Simulation summary

1. Cd5Zn5S2Te8 in Cm: LDA calculated band gap 0.18 eV
2. NiCoTa2Si2 in R3m, +1.12% shear strain between [11-20] and [1-100]: GGA-PBE calculated band gap 0.00 eV
3. BiSnSbTe4, two-dimensional crystal, +3% uniaxial strain in its plane, at right angles to a shortest lattice vector, other dimensions held: GGA-PBE calculated band gap 0.51 eV
4. RuCaO2Se in P4/mmm, at 5 GPa: LDA calculated band gap 0.00 eV
5. GaInCu2O5 in P63/mmc: LDA calculated band gap 0.00 eV
6. PdCo in P3m1: GGA-PBEsol calculated band gap 0.00 eV; vs observed: Pd0.5Co0.5 (alloy): band gap 0 eV (metallic, no gap)
7. TiHgO2Cl2 in Pmm2: PBEsol0 calculated band gap 3.77 eV
8. RuMo7N8 in P-3m1, -1.5% biaxial strain in the (0001) plane: revPBE calculated band gap 0.00 eV
9. NiIr3Si4 in R3, on the lattice of Co3NiSi4: LDA calculated band gap 0.00 eV
10. VInO4 in I41/a: PBEsol+U calculated band gap 1.76 eV
11. ordered Si1.5Ge0.5C in Cc, +2.4% biaxial strain in the (001) plane: GGA-PBEsol (remark: doubtful: the gap is so narrow that the bands may be crossed or inverted) calculated band gap 0.05 eV
12. InAlN2 in Cm, -3% uniaxial strain along [100]: r2SCAN+D4 calculated band gap 1.70 eV; vs observed: Al0.5In0.5N (alloy, wurtzite, P63mc): optical gap 2.56 eV (film, sputtered on sapphire, degenerate n-type 10^20-10^21 cm-3, Burstein-Moss shifted)
13. Al4PAs3 in Pmm2, +3% biaxial strain in the (001) plane: GW (G₀W₀@PBE) calculated band gap 1.71 eV
14. Mo2SeTe3 in P3m1, -0.75% biaxial strain in the (0001) plane: HSE06@PBE calculated band gap 0.88 eV
15. ordered AlAs0.5Sb0.5 in R3m, -2% uniaxial strain along [11-20]: PBE0 calculated band gap 1.66 eV
16. rock-salt SnS, at 2 GPa: mBJ (remark: doubtful: the k-points may have missed a band edge, or a crossing of bands) calculated band gap 0.40 eV; vs observed: SnS (Pnma) at ambient pressure: band gap 1.1 eV
17. anhydrite (CaSO4): HSE06@PBE calculated band gap 8.13 eV
18. cubic perovskite ZrCaO3: GW (G₀W₀@PBE) calculated band gap 4.97 eV
19. In5Cl9 in R-3c: HSE calculated band gap 3.63 eV
20. GeF2 in P212121, -1% biaxial strain in the (100) plane: rev-vdW-DF2 calculated band gap 4.09 eV
21. ReMoTe4 in Cm, -1.5% uniaxial strain along [010]: r2SCAN+rVV10 calculated band gap 0.00 eV
22. ordered InSb0.75As0.25 in P3m1: r2SCAN+rVV10 calculated band gap 0.00 eV
23. ordered Ge0.5Si0.5O2 in C2: PBE0@PBE calculated band gap 7.04 eV
24. AlB3N4 in Imm2: HSE06+D3(BJ)-ATM calculated band gap 4.42 eV
25. LaInTe3 in P3m1: B3PW91 calculated band gap 1.43 eV
26. PbSiGe2 in Pmm2, -1.6% uniaxial strain along [100]: PBE+SOC calculated band gap 0.00 eV
27. α-MgH2: vdW-DF-C09 calculated band gap 3.64 eV
28. cubic double perovskite Sr2MgTeO6: GW (G₀W₀@PBE) calculated band gap 5.02 eV
29. MnRb2F4 in I4/mmm: GGA-PBEsol calculated band gap 2.21 eV
30. BaCaTi2O6 in P4/mmm, on the lattice of BaSrTi2O6: PBE+U calculated band gap 2.22 eV
31. ordered Ge0.25Si0.75O2 in Cmmm, +0.8% biaxial strain in the (001) plane: GGA-PBE calculated band gap 3.81 eV
32. ZrGeSiO6 in P2: HSE06@PBE calculated band gap 6.39 eV